Within DFT-r2SCAN, a regular Al-O bond near the interface of Al2O3 on Ga-terminated GaAs(001) (1.2 Å into the amorphous Al2O3 from interface 1, the upper cation-terminated (001) face of GaAs against Al2O3, total charge 0, reaction: Al-O + H2O → Al-OH + H-O) (remark: one path at one site in one model; not checked against measurements) is found to have an E_IS − E(site⁰) − E(H2O, gas) of -0.61 eV, an apparent reaction barrier measured from the isolated neutral site and gaseous H2O of 0.42 eV and a ΔE_FS vs. neutral site + H2O(g) of 0.33 eV. an O vacancy in the near-interface region of SiO2 on polar-face 4H-SiC (0.4 Å into the amorphous SiO2 from interface 2, the C face, (000-1), of 4H-SiC against SiO2, total charge 0, reaction: Si-C + H2O → Si-OH + H-C) was studied in RPBE (remark: one path at one site in one model; not checked against measurements), where its E_IS − E(site⁰) − E(H2O, gas) equals 1.86 eV, its apparent reaction barrier measured from the isolated neutral site and gaseous H2O equals 2.04 eV and its ΔE_FS vs. neutral site + H2O(g) equals -1.08 eV. model 2 of the a-SiO2/a-InGaZnO4 interface with a nearby oxygen vacancy (1.8 Å into the amorphous SiO2 from interface 1, total charge 0, reaction: Si-Si + H2O → Si-OH + H-Si) was studied in DFT-r2SCAN (remark: one path at one site in one model; the bonds that change differ from those named; may include a change elsewhere in the stack; not checked against measurements), where its E_IS − E(site⁰) − E(H2O, gas) equals -0.50 eV and its ΔE_FS vs. neutral site + H2O(g) equals -2.77 eV. Within DFT-r2SCAN, a regular Si-O bond near the interface of SiO2 on the polar faces of GaN (1.3 Å into the amorphous SiO2 from interface 1, the Ga face, (0001), of GaN against SiO2, total charge 0, reaction: Si-O + H2O → Si-OH + H-O) (remark: one path at one site in one model; an end point may not be fully relaxed; not checked against measurements) is found to have an E_IS − E(site⁰) − E(H2O, gas) of -1.48 eV. Within RPBE, a regular Si-O bond near the interface of monoclinic HfO2(001) on amorphous SiO2 (0.6 Å into the amorphous SiO2 from interface 1, total charge 0, reaction: Si-O + H2O → Si-OH + H-O) (remark: one path at one site in one model; the bonds that change differ from those named; not checked against measurements) is found to have an E_IS − E(site⁰) − E(H2O, gas) of 0.05 eV, an apparent reaction barrier measured from the isolated neutral site and gaseous H2O of 1.68 eV and a ΔE_FS vs. neutral site + H2O(g) of 0.09 eV. regular Si-O bond near the a-La2O3/a-SiO2 interface (2.7 Å into the amorphous SiO2 from interface 1, total charge 0, reaction: Si-O + H2O → Si-OH + H-O) was studied in r2SCAN+rVV10 (remark: one path at one site in one model; not checked against measurements), where its E_IS − E(site⁰) − E(H2O, gas) equals 0.41 eV and its ΔE_FS vs. neutral site + H2O(g) equals -1.15 eV. regular Ga-O bond near the a-Al2O3/a-In3GaZn2O8 interface (0.4 Å into the amorphous Al2O3 from interface 1, total charge 0, reaction: Ga-O + H2O → Ga-OH + H-O) was studied in r2SCAN+rVV10 (remark: one path at one site in one model; may include a change elsewhere in the stack; not checked against measurements), where its E_IS − E(site⁰) − E(H2O, gas) equals -0.51 eV and its apparent reaction barrier measured from the isolated neutral site and gaseous H2O equals 0.43 eV. Within HISS, regular Hf-O bond near the a-HfO2/a-InGa3Zn2O8 interface (3.0 Å into the amorphous HfO2 from interface 1, total charge 0, reaction: Hf-O + H2O → Hf-OH + H-O) (remark: one path at one site in one model; an end point may not be fully relaxed; may include a change elsewhere in the stack; the path dips below its start; the reactants have a lower arrangement; not checked against measurements) is found to have an E_IS − E(site⁰) − E(H2O, gas) of 0.12 eV. an O vacancy near the interface of Si4O5N2 on Si(001) (1.9 Å into the amorphous Si4O5N2 from interface 1, total charge 0, reaction: among the atoms of Si-Si + H2O, a step that breaks Si-Si and O-H and forms Si-H and Si-H) was studied in DFT-r2SCAN (remark: one path at one site in one model; not checked against measurements), where its E_IS − E(site⁰) − E(H2O, gas) equals 0.58 eV and its ΔE_FS vs. neutral site + H2O(g) equals 0.71 eV. a regular Hf-O bond near the interface of amorphous HfO2 on monolayer WSe2 (2.4 Å into the amorphous HfO2 from interface 1, total charge 0, reaction: Hf-O + H2O → Hf-OH + H-O) was studied in r2SCAN+rVV10 (remark: one path at one site in one model; not checked against measurements), where its E_IS − E(site⁰) − E(H2O, gas) equals -0.83 eV and its apparent reaction barrier measured from the isolated neutral site and gaseous H2O equals 0.20 eV. Within HISS, an O vacancy near the SiO2/strained-Si0.75Ge0.25(001) interface, strain set by Si (0.1 Å into the amorphous SiO2 from interface 1, total charge 0, reaction: Si-Si + H2O → Si-OH + H-Si) (remark: one path at one site in one model; not checked against measurements) is found to have an E_IS − E(site⁰) − E(H2O, gas) of 0.26 eV, an apparent reaction barrier measured from the isolated neutral site and gaseous H2O of 1.90 eV and a ΔE_FS vs. neutral site + H2O(g) of -1.08 eV. an interface-adjacent O vacancy for o-Hf0.5Zr0.5O2(100) on a-SiO2 (5.0 Å into the amorphous SiO2 from interface 1, total charge 0, reaction: Si-Si + H2O → Si-OH + H-Si) was studied in RPBE (remark: one path at one site in one model; may include a change elsewhere in the stack; the start differs between HSE06 and r2SCAN; not checked against measurements), where its E_IS − E(site⁰) − E(H2O, gas) equals 0.07 eV. Within DFT-HSE06, an O vacancy near the interface of HfO2/SiO2 on Si0.75Ge0.25(001) strained to Si (0.3 Å into the Si0.75Ge0.25 from interface 1, the upper (001) face of Si0.75Ge0.25 against SiO2, total charge 0, reaction: Si-Si + H2O → Si-OH + H-Si) (remark: one path at one site in one model; not checked against measurements) is found to have an E_IS − E(site⁰) − E(H2O, gas) of -1.45 eV, an apparent reaction barrier measured from the isolated neutral site and gaseous H2O of 1.85 eV and a ΔE_FS vs. neutral site + H2O(g) of 0.16 eV. Within r2SCAN+rVV10, regular Al-O bond near the a-HfO2/a-Al2O3 interface (0.3 Å into the amorphous Al2O3 from interface 2, total charge 0, reaction: Al-O + H2O → Al-OH + H-O) (remark: one path at one site in one model; not checked against measurements) is found to have an E_IS − E(site⁰) − E(H2O, gas) of -0.28 eV, an apparent reaction barrier measured from the isolated neutral site and gaseous H2O of 0.63 eV and a ΔE_FS vs. neutral site + H2O(g) of 0.55 eV. Within RPBE, a regular Zn-O bond near the interface of amorphous HfO2 on amorphous InGaZnO4 (0.4 Å into the amorphous HfO2 from interface 1, total charge 0, reaction: Zn-O + H2O → Zn-OH + H-O) (remark: one path at one site in one model; not checked against measurements) is found to have an E_IS − E(site⁰) − E(H2O, gas) of 0.69 eV, an apparent reaction barrier measured from the isolated neutral site and gaseous H2O of 1.84 eV and a ΔE_FS vs. neutral site + H2O(g) of 0.65 eV. Within HISS, regular Zn-O bond near the a-HfO2/a-InGaZn4O7 interface (1.9 Å into the amorphous InGaZn4O7 from interface 2, total charge 0, reaction: Zn-O + H2O → Zn-OH + H-O) (remark: one path at one site in one model; not checked against measurements) is found to have an E_IS − E(site⁰) − E(H2O, gas) of -0.38 eV, an apparent reaction barrier measured from the isolated neutral site and gaseous H2O of 0.45 eV and a ΔE_FS vs. neutral site + H2O(g) of 0.08 eV. a regular In-O bond near the interface of amorphous Al2O3 on amorphous InGaZnO4 (3.3 Å into the amorphous InGaZnO4 from interface 2, total charge 0, reaction: In-O + H2O → In-OH + H-O) was studied in DFT-r2SCAN (remark: one path at one site in one model; may include a change elsewhere in the stack; not checked against measurements), where its E_IS − E(site⁰) − E(H2O, gas) equals -0.39 eV and its apparent reaction barrier measured from the isolated neutral site and gaseous H2O equals 0.17 eV. Within DFT-r2SCAN, a regular As-As bond near the Al2O3/As-terminated In0.5Ga0.5As(001) interface (1.2 Å into the In0.5Ga0.5As from interface 1, the upper As-terminated (001) face of In0.5Ga0.5As against Al2O3, total charge 0, reaction: among the atoms of As-As + H2O, a step that breaks As-Al and O-H and forms As-H) (remark: one path at one site in one model; not checked against measurements) is found to have an E_IS − E(site⁰) − E(H2O, gas) of -0.22 eV and a ΔE_FS vs. neutral site + H2O(g) of -0.80 eV. Within DFT-HSE06, a regular Si–Si linkage near the (001) Si/SiO2 interface (model #3) (1.6 Å into the Si from interface 1, total charge 0, reaction: Si-Si + H2O → Si-OH + H-Si) (remark: one path at one site in one model; may include a change elsewhere in the stack; not checked against measurements) is found to have an E_IS − E(site⁰) − E(H2O, gas) of 0.24 eV, an apparent reaction barrier measured from the isolated neutral site and gaseous H2O of 3.20 eV and a ΔE_FS vs. neutral site + H2O(g) of -0.05 eV. Within DFT-r2SCAN, a regular Si-O bond near the interface of Al2O3 on Si(001) (0.0 Å into the Si from interface 1, the upper (001) face of Si against Al2O3, total charge 0, reaction: Si-O + H2O → Si-OH + H-O) (remark: one path at one site in one model; the bonds that change differ from those named; not checked against measurements) is found to have an E_IS − E(site⁰) − E(H2O, gas) of -0.27 eV, an apparent reaction barrier measured from the isolated neutral site and gaseous H2O of 1.87 eV and a ΔE_FS vs. neutral site + H2O(g) of 0.99 eV. an O vacancy near an interface of the HfO2/SiO2/Si(001) stack (0.3 Å into the Si from interface 1, the upper (001) face of Si against SiO2, total charge 0, reaction: Si-Si + H2O → Si-OH + H-Si) was studied in DFT-r2SCAN (remark: one path at one site in one model; not checked against measurements), where its E_IS − E(site⁰) − E(H2O, gas) equals -1.64 eV, its apparent reaction barrier measured from the isolated neutral site and gaseous H2O equals 1.58 eV and its ΔE_FS vs. neutral site + H2O(g) equals -0.04 eV. regular bond between two germanium atoms near the Ge(001)/GeO2 interface (1.1 Å into the Ge from interface 1, total charge 0, reaction: Ge-Ge + H2O → Ge-OH + H-Ge) was studied in HISS (remark: one path at one site in one model; not checked against measurements), where its E_IS − E(site⁰) − E(H2O, gas) equals 0.02 eV, its apparent reaction barrier measured from the isolated neutral site and gaseous H2O equals 3.02 eV and its ΔE_FS vs. neutral site + H2O(g) equals 1.64 eV.